First-principles data

Within rev-vdW-DF2, Ba2 S1 Se1 Sr1 Te1 (space group Pm, No. 6) (remark: doubtful: it includes the strain energy of another functional's geometry) is found to have an energy of mixing from Ba3STeSe and Sr3STeSe in the P2/m structure of 8.173 meV/atom.